Computed values

CdHgSSe (#156) by PBEsol → lowest optical-branch frequency at the BZ center (negative for an imaginary mode) 28.10 cm^-1
FeZn2 (#63), (001) surface, slab thickness = 12.6 Å by PBEsol+DMFT → largest persistent d-electron local moment in the paramagnet 2.006 Bohr magnetons, maximum instantaneous local moment of a d shell 2.408 Bohr magnetons
Rb2LiTiCl6 (#164) by MACE-MPA-0 (machine-learned potential) → cell volume per atom 27.9 Å³/atom
K2BaTa3O9 (#164), Zr_Ta (site 2 of 2), substitution level 1/6 by r2SCAN → near-Fermi-level density of states (DOS, window half-width ≈ 0.4 eV) 0.120 states/eV per atom
BaSrBi2Cu2S6 (#38) by PET-OMat-S (machine-learned potential) → ΔHf -0.91 eV atom⁻¹
AgCuIn2S4 (#121), (100) surface, slab thickness = 8.5 Å by PBEsol → electron affinity 5.33 eV
C1b MnRhSb, (110) surface, slab thickness = 8.5 Å by vdW-DF2 → calculated band-gap energy 0.00 eV
Ti2GaN MAX phase, Ni_Ga, substitution level 1/8 by r2SCAN+rVV10 → near-Fermi-level density of states (DOS, window half-width ≈ 0.4 eV) 0.421 states/eV per atom
LaH2Cl, Va_H^0 (6-fold site) in a sheet, calculated in a cell of 72 atoms by PBEsol → calculated largest spacing between adjacent energy levels near the Fermi level 1.429 eV, calculated HOMO-LUMO energy gap ΔEHL 0.581 eV
CoCu5Al (R3m), (11-20) surface, 6.4 Å film by r2SCAN+rVV10 → work function 4.43 eV
ScSbSe3 (#11), 2D form, 2 ML by HISS → ionisation energy 5.79 eV
WMo2Si6 (#69), (010) surface, slab thickness = 7.8 Å by HSE06 (remark: doubtful: it includes the strain energy of another functional's geometry) → γ_surf 2.69 J m-2
Sn7Ge4Si (#156), Ge_i^0, 36-atom cell, μi = μi(pure element) by r2SCAN+SOC (remark: doubtful: it includes the strain energy of another functional's geometry) → formation enthalpy 2.72 eV
Pb2SO4F2 (C2/c), (001) surface, 12.3 Å film by HSE06 → average nearest-neighbor distance 1.882 Å, height difference between the highest and lowest nuclei in the film 10.66 Å, shortest interatomic distance 1.466 Å
Y2Ni2Cu3 (#12), (100) surface, slab thickness = 4.4 Å by r2SCAN → near-Fermi-level density of states (DOS, window half-width ≈ 0.2 eV) 0.430 states/eV per atom
TiNbFe4 (P-3m1) by PBEsol (remark: doubtful) → ΔHf -0.27 eV atom⁻¹
In3BiSe (#11), (100) surface, slab thickness = 6.5 Å by HSE12 → calculated band-gap energy 0.00 eV
Ba5Bi2O2 (#12), (010) surface, slab thickness = 11.1 Å by r2SCAN+D3(BJ)-ATM → ionisation energy 2.30 eV
ScInN2 (#26), (010) surface, slab thickness = 18.3 Å by PBEsol → electron affinity 4.05 eV
TaW2 (#194) by PBEsol → cell volume per atom 17.1 Å³/atom
beta-MnO2 (#136), Fe_Mn, substitution level 1/8 by r2SCAN → a 4.374 Å, unit-cell edge length c 2.857 Å, ⟨d⟩ from the doped site to its 6 NNs 1.864 Å, ΔV/V (per-atom volumes) -0.576 %
Ti3Ru2 (#123), (101) surface, slab thickness = 6.0 Å by HSEsol → work function 3.79 eV
NaIn2BiI6 (#146), Va_In^0 (site 1 of 2), calculated in a cell of 30 atoms by DSH (remark: doubtful) → calculated largest spacing between adjacent energy levels near the Fermi level 1.495 eV
MgMn2Cl6 (#12), 2D form, 1 layer thick by LDA (remark: not the ground state) → net magnetic moment μ 1.11 μ_B/atom
MgPb3S3Se (#8) by TASK → reciprocal of the direction-averaged inverse hole effective mass 0.275 mₑ
Sc2SiGeO7 (#4) by HLE16 (remark: doubtful) → CBM effective mass 4.59 mₑ
CuSO3 (C2/m), N substituting for O (2-fold site), 1 in 18 by r2SCAN+D3(BJ) → a 6.466 Å, unit-cell edge length b 6.953 Å, unit-cell edge length c 6.641 Å, mean shortest interatomic distance from the doping site 1.509 Å, ΔV/V (per-atom volumes) -0.021 %
Mg9Si5 (P63/m), Ga substituting for Si (site 2 of 3), 1 in 10 by PBEsol → near-Fermi-level density of states (DOS, window half-width ≈ 0.4 eV) 0.215 states/eV per atom
In7GaAs5Sb3 (R3m), neutral In-on-As antisite (site 2 of 5), 48-atom cell, from the pure elements by r2SCAN → formation enthalpy 2.18 eV
VMo3 (#225) by PET-OMat-S (machine-learned potential) → cell volume per atom 15.2 Å³/atom
UNCl (#129), (100) surface, slab thickness = 15.3 Å by r2SCAN (remark: doubtful) → work function 3.37 eV
Zr6InC (#148), (11-20) surface, slab thickness = 12.8 Å by r2SCAN+SOC (remark: doubtful: it includes the strain energy of another functional's geometry) → γ_surf 1.76 J m-2